Simulation summary

We ran r²SCAN+rVV10 on Li2BaI4 (Cccm) and found that its energy of formation is -1.65 eV per atom.

When Sm₂Bi₄O₉ (Ibam) is calculated with r²SCAN, the volume is 17.4 Å³ per atom.